1. antipolar orthorhombic (Pbca) ZrO<sub>2</sub> doped with 6.25 cat.% Er, charge-compensated by oxygen vacancies on 1.56% of the O sites, lattice-matched to the polar phase's (001) plane under 0% biaxial strain, own minimum-energy orientation, cation disorder from a single Zr<sub>30</sub>Er<sub>2</sub>O<sub>63</sub> SQS: r2SCAN+rVV10 mean Bader charge of Er 2.20 e, mean Bader charge of Zr 2.69 e, mean Bader charge of O -1.35 e